Crystal  System  Method  Remark  Transition-state energy (relative to the separated reactants) [eV]
Si(111):Cl with one Cl per top Si  etch step (*Si)2SiCl2 + Cl(g) → (*Si)SiCl3 + *Si• (Cl• breaking the Si-Si back bond; once the site has reacted with 1 Cl2), 1.15 nm² supercell  HSE06-D3(BJ)//r²SCAN+rVV10 with a CCSD(T) cluster correction  this method missed its lab check on barriers; an adsorbed atom starts beneath the surface; includes the strain of a crowded layer; semilocal DFT tends to lower or remove radicals' barriers; without the halogen atom's spin-orbit coupling  0.56